DFT results

* first intermediate in the aqueous cleavage of the Si-H bond of Si(SiH3)(PH2)(OH)-H (a cluster model of silicon with phosphorus) by F⁻, 3 further explicit waters, etchant at 1 mol/L, associative path; at this point: adduct: ωB97M-V/SMD//B3LYP-D4 Wiberg bond index of the Si–H bond to the leaving group 0.86, IAO charge on the central Si atom 1.02 e, partial charge on the leaving hydrogen from intrinsic atomic orbital analysis -0.20 e, Si-F WBO (newly formed bond) 0.38
* migration of the B atom deeper into Mo at its (110) surface, 1.8 B atoms/nm², from its most stable site up to 2.15 Å deep to that 2.15 to 4.3 Å deep: RPBE + harmonic transition-state theory on rescaled rev-vdW-DF2 geometries and vibrations (remark: not checked against measurements) common logarithm of the first-order rate constant (s⁻¹) at 200 °C -4.8, common logarithm of the first-order rate constant (s⁻¹) at 300 °C -1.6, common logarithm of the first-order rate constant (s⁻¹) at 400 °C 0.7
* gas-phase dissociative electron attachment e⁻ + AlMeEt → AlEt + CH3⁻: r2SCAN-D4//ωB97X-D3(BJ) (remark: not checked against measurements) 0 K thermochemical limit for the reaction 2.17 eV
* formation of cyclo[CCCH₂CCHCHCHCH]* and H* from cyclo[CCCH₂CHCHCHCHCH]* on the IrAl(110) facet with Al/Ir termination: RPBE//rev-vdW-DF2 (remark: not checked against measurements) energy of reaction with all species adsorbed separately 0.74 eV
* intermetallic RuGa [Pm3̄m], 1/2[11̄1](110) slip: DFT-r2SCAN Burgers vector magnitude of the slip 2.597 Å
* the aqueous cleavage of the Sc-O bond of Sc(OH)2(H2O)-OSc(OH)2(H2O) (a cluster model of Sc2O3) by HF, 3 further explicit waters, etchant at 1 mol/L, an alternative to the lowest path found, a path on which the metal first binds the new group: ωB97M-V/SMD//B3LYP-D4 (remark: this method missed its lab check; the metal has fewer neighbors than in many solids, so may react far more easily than its film; the metal may hold too few waters; ωB97M-V's barriers on metals are below measured ones; forms with a further bridge, which can be much lower, were left out) largest free energy barrier at 25 °C measured from the reactants or any preceding minimum 55.1 kJ mol⁻¹
* the reaction AlH3* → AlH2* + H* on Ni(111): harmonic transition-state theory on rev-vdW-DF2 (remark: this method missed its lab check on barriers; a reactant or product has no intact minimum; further bonds break past the saddle) base-10 logarithm of the forward reaction rate constant in s⁻¹ at 200 °C 13.0, base-10 logarithm of the forward reaction rate constant in s⁻¹ at 300 °C 13.1, base-10 logarithm of the forward reaction rate constant in s⁻¹ at 400 °C 13.1, common logarithm of the reaction probability per molecule striking the surface from the gas at 300 °C 0.0
* gaseous ZnMe(SiMe3), name: methyl(trimethylsilyl)zinc: ωB97M-V//ωB97X-D3(BJ) (remark: not checked against measurements; the ion is at best metastable) adiabatic electron affinity (AEA) -0.31 eV, first VDE of the corresponding monoanion 0.21 eV